First-principles data

SevenNet-l3i5 (machine-learned potential) predicts that RbKNaP in P63mc has a formation energy of -0.27 eV/atom.
PET-OMat-S (machine-learned potential) gives LiCrSe2 in R-3m a formation energy of -0.83 eV/atom.
SevenNet-l3i5 (machine-learned potential) gives BaLaTi2O5 in P4/mmm a formation energy of -2.97 eV/atom.
r²SCAN+D3(BJ) gives CuP2VS6 in P2/c (remark: not the ground state) a formation energy of -0.58 eV/atom.
GGA-PBEsol predicts that MnNi5Ag6 in Immm has a formation energy of 0.26 eV/atom.
vdW-DF-cx gives CaLu2TiP4 in P2/m (remark: doubtful: it includes the strain energy of another functional's geometry) a formation energy of -1.34 eV/atom.
MACE-MPA-0 (machine-learned potential) gives Sn3As2Se3Te3 in C2/m a formation energy of -0.14 eV/atom.
LDA gives ScAuGa in P-62m (remark: doubtful: it includes the strain energy of another functional's geometry) a formation energy of -0.80 eV/atom.
rev-vdW-DF2 predicts that Mo2Sn3S6Se4 in P3m1 has a formation energy of -0.42 eV/atom.
rMS-RPBEl predicts that NpCuNO in P4/nmm (remark: doubtful: it includes the strain energy of another functional's geometry) has a formation energy of -0.77 eV/atom.
r²SCAN predicts that Pb5Sn2Te7 in Immm has a formation energy of -0.44 eV/atom.
GGA-PBEsol gives Ta3BC3 in Imm2 a formation energy of -0.20 eV/atom.
SevenNet-0 (machine-learned potential) gives Al2SnTe in I-42d a formation energy of -0.11 eV/atom.
SCAN predicts that Al4SnSb2Se in I-42m (remark: doubtful: it includes the strain energy of another functional's geometry) has a formation energy of -0.24 eV/atom.
r²SCAN predicts that BaSrTi2O6 in Imm2 has a formation energy of -3.47 eV/atom.
rVV10 predicts that Hf2Br5Cl in Amm2 has a formation energy of -1.61 eV/atom.
optB88-vdW predicts that In2Al3AsBi4 in R3m has a formation energy of -0.06 eV/atom.
GGA-PBEsol predicts that Ru2AgCu5 in P3m1 has a formation energy of 0.24 eV/atom.
rev-vdW-DF2 gives Zr3S2Te2Se2 in P1 (P1 configuration, 60% heteroatomic pairs) a formation energy of -1.31 eV/atom.
MS0 predicts that NiFe3O6 in Cmmm (remark: not the ground state; doubtful: it includes the strain energy of another functional's geometry) has a formation energy of -1.44 eV/atom.
SevenNet-l3i5 (machine-learned potential) predicts that Na2Zn2AsP in P-4m2 has a formation energy of -0.28 eV/atom.
r²SCAN-L predicts that TaHf2S4Se2 in P3m1 (remark: doubtful: it includes the strain energy of another functional's geometry) has a formation energy of -1.31 eV/atom.
GGA-PBEsol gives Ba5Mg in Cmmm a formation energy of 0.03 eV/atom.
optB88-vdW gives NaSeO4 in P-1 (remark: doubtful: it relaxed to a cell whose proportions differ from the given one's by over 8%) a formation energy of -0.92 eV/atom.
r²SCAN+rVV10 gives Re2S2SeTe in Pm a formation energy of -0.32 eV/atom.
HSE predicts that RbMgCuTe2 in I-4m2 has a formation energy of -0.90 eV/atom.
GGA-PBEsol predicts that VHg in Pm-3m (remark: not the ground state) has a formation energy of 0.43 eV/atom.
LDA predicts that La3B2C2O2 in C2/m (remark: doubtful: it includes the strain energy of another functional's geometry) has a formation energy of -1.45 eV/atom.
GGA-PBEsol gives Ti7Mo6 in R-3m a formation energy of -0.01 eV/atom.
PET-OMat-S (machine-learned potential) gives CeAu2P2 in I4/mmm a formation energy of -0.52 eV/atom.
revTPSS gives Ca3SbBrCl2 in P4/mmm a formation energy of -1.89 eV/atom.
PBEsol+D3 gives BaAgPS4 in I-4 (remark: doubtful: it relaxed to a cell whose proportions differ from the given one's by over 8%) a formation energy of -0.87 eV/atom.